Calculated properties

Calculations on AgZnTe2 (I-42d, no. 122) with PET-OMat-S (machine-learned potential) yield a lowest Γ-point phonon frequency excluding acoustic modes (imaginary reported as negative) of 37.08 cm⁻¹.
Calculations on the (100) La3Bi2Te surface (Immm, no. 71) (9.2 Å slab) with r²SCAN+D3(BJ)-ATM+SOC yield a work function φ of 3.1 eV.
Calculations on V2WTa2C5 (R3m, no. 160) with r²SCAN yield an a-axis lattice constant of 3.068 Å and a lattice parameter c of 37.31 Å.
Calculations on the (11-20) Ni2CuAl2 surface (P3m1, no. 156) (5.9 Å slab) with r²SCAN yield a surface energy σ of 1.7 J/m^2.
With GGA-PBEsol, we obtain for the (100) surface of IrCo2 (C2/m) (8.9 Å film) a magnetization M of 1.2 Bohr magnetons per atom.
With vdW-DF, we obtain for a neutral P-on-N antisite defect in Ga4NP3 (P3m1, no. 156) (32 atoms per supercell, pure elements as reference) (remark: doubtful: it includes the strain energy of another functional's geometry) a formation energy of 0.0 eV.
Calculations on a neutral Au-site vacancy (site 2 of 2) in Pd12Au3Bi (P4/mmm, no. 123) (supercell size: 32 atoms) with TM yield a density of electronic states g(E) within roughly 0.4 eV on either side of the Fermi level of 1.094 states/eV per atom.
With HSE, we obtain for the (100) ZrAu surface (P4/nmm, no. 129) (12.3 Å slab) (remark: doubtful: it includes the strain energy of another functional's geometry) a surface energy σ of 1.9 J/m^2.
With DFT-LDA, we obtain for the (101) WGe2 surface (I4/mmm, no. 139) (12.3 Å slab) a computed bandgap of 0.0 eV.
With HSEsol, we obtain for the (010) surface of TaAu5 (Amm2) (8.4 Å film) (remark: doubtful: it includes the strain energy of another functional's geometry) a surface energy σ of 1.4 J/m^2.
With r²SCAN+D4, we obtain for Cu2O (Cmcm, no. 63) a formation enthalpy of -0.4 eV per atom. In experiments on Cu2O (cubic, Pn-3m), the formation enthalpy is -168.6 kJ/mol.
Calculations on the (001) RbSrCl3 surface (Pnma, no. 62) (7.6 Å slab) with r²SCAN+SOC yield a computed lowest direct band-gap energy E_dir of 5.268 eV.
Calculations on Mn incorporated on the Ti sublattice in A15 Ti3Au (on 1 of 24 sublattice sites) with r²SCAN+rVV10 (remark: doubtful: the cells may be in different spin or electronic states, so their differences needn't come from the stated change) yield a ΔE_sub of 0.0 eV.
With PBE0-1/3, we obtain for a neutral Mg-site vacancy (site 3 of 3) in CaMg6VO8 (P4/mmm, no. 123) (supercell size: 32 atoms) a computed largest gap near EF of 5.027 eV, a computed energy of the lowest unoccupied state relative to the highest occupied state of 5.027 eV, a net spin magnetization integrated over the cell of 4 μ_B and a largest on-site spin moment of 1.635 μ_B.
With PET-MAD-S 1.6+D3(BJ) (machine-learned potential), we obtain for Ge incorporated on the Sb sublattice in Cu4InSb (F-43m, no. 216) (on 1 of 4 sublattice sites) a ΔE_sub of 0.0 eV.
With r²SCAN, we obtain for FeCo3Ni3 (P63/m) a formation enthalpy of -0.1 eV per atom.
With DFT-LDA, we obtain for the (11-20) SrZnO2 surface (R-3m, no. 166) (3.8 Å slab) an EA of 2.8 eV.
With rSCAN, we obtain for the (11-20) wurtzite CuH surface (5.7 Å slab) an ionization energy of 4.4 eV.
Calculations on ilmenite-type MgTiO3 with LAK yield a computed largest gap near EF of 4.214 eV and a computed energy of the lowest unoccupied state relative to the highest occupied state of 4.214 eV. Experimentally, it has a band gap of 3.7 eV (geikielite).
Calculations on TaMoCo5Pt (P1) with PET-OMat-S (machine-learned potential) yield a formation enthalpy of -0.2 eV per atom.
With WC, we obtain for a neutral Sb-on-Se antisite (site 2 of 2) in In4SbSe3 (I4/mmm) (32-atom cell, from the pure elements) (remark: doubtful: it includes the strain energy of another functional's geometry) a formation energy of 0.9 eV.
Calculations on the (100) CsRbH2Cl4 surface (I422, no. 97) (7.2 Å slab) with HSE yield a computed lowest direct band-gap energy E_dir of 6.458 eV.
Calculations on FeNi2S4 (I41/amd, no. 141) with AM05 yield a density of electronic states g(E) within roughly 0.4 eV on either side of the Fermi level of 0.576 states/eV per atom.
With optPBE-vdW, we obtain for Sn incorporated on the As sublattice (next to 4 In) in In3AlAs2Sb2 (Pmm2, no. 25) (on 1 of 8 sublattice sites) (remark: doubtful: it includes the strain energy of another functional's geometry) a ΔE_sub of 1.1 eV.